Calculated properties

Within DFT (PBE), the (001) surface of Mo (Im-3m) (4.7 Å film) is found to have a mean distance to the nearest neighbour of 2.672 Å, a distance between the film's outermost nuclei of 2.926 Å and a shortest distance between two atoms of 2.672 Å.

Within DFT (PBE), the (11-20) surface of Ga2CO (P3m1) (10.0 Å film) is found to have a mean distance to the nearest neighbour of 1.947 Å, a distance between the film's outermost nuclei of 8.714 Å and a shortest distance between two atoms of 1.904 Å.

Within DFT (PBEsol), a nanosheet of ordered TaVTe0.5Se3.5 is found to have a mean distance to the nearest neighbour of 2.527 Å, a height between the outermost atoms of 3.523 Å, a lattice constant a of 6.807 Å, a lattice constant b of 11.81 Å and a mean distance from V to its 6 nearest neighbours of 2.518 Å.

Within DFT (PBE), CuGdAs2(100) surface (P4/nmm, no. 129) (7.9 Å thick film) is found to have a mean distance to the nearest neighbour of 2.565 Å, a distance between the film's outermost nuclei of 6.504 Å and a shortest distance between two atoms of 2.348 Å.

The (11-20) surface of Si5CGe4 (R3m) (5.6 Å film) was studied in DFT (PBEsol), where its mean distance to the nearest neighbour equals 2.260 Å, its distance between the film's outermost nuclei equals 4.803 Å and its shortest distance between two atoms equals 1.595 Å.

alpha-InCuSe2(110) surface (6.1 Å thick film) was studied in r2SCAN meta-GGA, where its mean distance to the nearest neighbour equals 2.413 Å, its distance between the film's outermost nuclei equals 4.541 Å and its shortest distance between two atoms equals 2.335 Å.

Within r²SCAN+rVV10, a nanosheet of GeBiSbTe4 (R3m, no. 160) (1 ML) is found to have a mean distance to the nearest neighbour of 2.979 Å, a height between the outermost atoms of 11.18 Å and a lattice constant a of 4.252 Å.

AlAsN2O(010) surface (Cc, no. 9) (5.8 Å thick film) was studied in DFT (PBEsol), where its mean distance to the nearest neighbour equals 1.721 Å, its distance between the film's outermost nuclei equals 4.417 Å and its shortest distance between two atoms equals 1.665 Å.

Within DFT-LDA, alpha-cristobalite-like CO2(100) surface (9.9 Å thick film) is found to have a mean distance to the nearest neighbour of 1.317 Å, a distance between the film's outermost nuclei of 9.042 Å and a shortest distance between two atoms of 1.188 Å.

The (100) surface of CoPtGeSi (P21) (14.4 Å film) was studied in DFT (PBE), where its mean distance to the nearest neighbour equals 2.374 Å, its distance between the film's outermost nuclei equals 12.86 Å and its shortest distance between two atoms equals 2.306 Å.

A nanosheet of PtTe (R-3m, no. 166) (layer count 2) was studied in rev-vdW-DF2, where its mean distance to the nearest neighbour equals 2.620 Å, its height between the outermost atoms equals 10.77 Å and its mean spacing of the layers equals 6.747 Å.

A (111) film of Pt3Zn (about 9 Å thick, with Al for the outermost Zn) was studied in DFT (PBEsol), where its mean distance to the nearest neighbour equals 2.694 Å, its height between the outermost atoms equals 6.643 Å and its distance from a replaced site to the nearest atom of the rest of the film equals 2.687 Å.

Sm(0001) surface (R-3m, no. 166) (6.1 Å thick film) was studied in DFT (PBE), where its mean distance to the nearest neighbour equals 3.673 Å, its distance between the film's outermost nuclei equals 2.946 Å and its shortest distance between two atoms equals 3.673 Å.

Ag2Mg(001) surface (Immm, no. 71) (13.3 Å thick film) was studied in DFT-LDA, where its mean distance to the nearest neighbour equals 2.787 Å, its distance between the film's outermost nuclei equals 11.44 Å and its shortest distance between two atoms equals 2.761 Å.

A (001) slab of Al2GaTi3 (~14 Å thick ({101} of the parent tetragonal lattice), outermost Al replaced by Sn) was studied in DFT (PBE), where its mean distance to the nearest neighbour equals 2.771 Å, its height between the outermost atoms equals 12.61 Å and its distance from a replaced site to the nearest atom of the rest of the film equals 2.896 Å.

A (110) slab of Al (around 7 angstroms thick, outermost aluminum swapped out for iron) was studied in DFT (PBEsol), where its mean distance to the nearest neighbour equals 2.333 Å, its height between the outermost atoms equals 4.492 Å and its distance from a replaced site to the nearest atom of the rest of the film equals 2.246 Å.

Within DFT (PBE), ordered Hf0.5Zr0.5Se2(11-20) surface (R-3m, no. 166) (10.0 Å thick film) is found to have a mean distance to the nearest neighbour of 2.634 Å, a distance between the film's outermost nuclei of 9.985 Å and a shortest distance between two atoms of 2.630 Å.

Co2Rh(010) surface (Immm, no. 71) (7.2 Å thick film) was studied in DFT (PBE), where its mean distance to the nearest neighbour equals 2.479 Å, its distance between the film's outermost nuclei equals 5.378 Å and its shortest distance between two atoms equals 2.454 Å.

Within r2SCAN meta-GGA, the (001) surface of rock-salt MgSe (Fm-3m) (13.6 Å film) is found to have a mean distance to the nearest neighbour of 2.684 Å, a distance between the film's outermost nuclei of 11.11 Å and a shortest distance between two atoms of 2.612 Å.

Al2GaP3(11-20) surface (P3m1, no. 156) (7.7 Å thick film) was studied in DFT (PBEsol), where its mean distance to the nearest neighbour equals 2.333 Å, its distance between the film's outermost nuclei equals 6.222 Å and its shortest distance between two atoms equals 2.319 Å.

Within DFT (PBE), the (001) surface of FeSi-type RuSi (P213) (9.5 Å film) is found to have a mean distance to the nearest neighbour of 2.418 Å, a distance between the film's outermost nuclei of 7.829 Å and a shortest distance between two atoms of 2.392 Å.

Within DFT (PBEsol), ordered TiGe0.5Si1.5(100) surface (C2, no. 5) (8.4 Å thick film) is found to have a mean distance to the nearest neighbour of 2.539 Å, a distance between the film's outermost nuclei of 6.475 Å and a shortest distance between two atoms of 2.494 Å.

CuAgTi4(110) surface (P4/mmm, no. 123) (4.1 Å thick film) was studied in DFT (PBEsol), where its mean distance to the nearest neighbour equals 2.567 Å, its distance between the film's outermost nuclei equals 1.946 Å and its shortest distance between two atoms equals 2.469 Å.

SnNaP(11-20) surface (P6_3mc, no. 186) (5.9 Å thick film) was studied in r2SCAN meta-GGA, where its mean distance to the nearest neighbour equals 2.633 Å, its distance between the film's outermost nuclei equals 4.365 Å and its shortest distance between two atoms equals 2.441 Å.

Within DFT (PBE), ReVSi4(100) surface (C2/m, no. 12) (7.7 Å thick film) is found to have a mean distance to the nearest neighbour of 2.526 Å, a distance between the film's outermost nuclei of 6.381 Å and a shortest distance between two atoms of 2.508 Å.

The (001) surface of YNbO4 (P2/c) (5.3 Å film) was studied in DFT (PBE), where its mean distance to the nearest neighbour equals 1.924 Å, its distance between the film's outermost nuclei equals 4.586 Å and its shortest distance between two atoms equals 1.827 Å.

corundum V2O3(0001) surface (R-3c, no. 167) (7.1 Å thick film) was studied in DFT (PBEsol), where its mean distance to the nearest neighbour equals 1.856 Å, its distance between the film's outermost nuclei equals 5.953 Å and its shortest distance between two atoms equals 1.771 Å.

Within DFT (PBE), ordered Ta0.5Nb0.5C(11-20) surface (R-3m, no. 166) (9.5 Å thick film) is found to have a mean distance to the nearest neighbour of 2.167 Å, a distance between the film's outermost nuclei of 7.931 Å and a shortest distance between two atoms of 2.085 Å.

A nanosheet of Sb2S3 (Pnma, no. 62) (layer count 3) was studied in PBE+D3(BJ), where its mean distance to the nearest neighbour equals 2.533 Å, its height between the outermost atoms equals 16.03 Å and its mean spacing of the layers equals 5.612 Å.

VO2(010) surface (Pnma, no. 62) (3.8 Å thick film) was studied in DFT (PBEsol), where its mean distance to the nearest neighbour equals 1.772 Å, its distance between the film's outermost nuclei equals 2.334 Å and its shortest distance between two atoms equals 1.763 Å.

MgKAs(100) surface (P4/nmm, no. 129) (6.9 Å thick film) was studied in DFT (PBE), where its mean distance to the nearest neighbour equals 2.915 Å, its distance between the film's outermost nuclei equals 4.774 Å and its shortest distance between two atoms equals 2.569 Å.

Within DFT (PBE), TaTiSi4(110) surface (F222, no. 22) (4.2 Å thick film) is found to have a mean distance to the nearest neighbour of 2.514 Å, a distance between the film's outermost nuclei of 2.342 Å and a shortest distance between two atoms of 2.482 Å.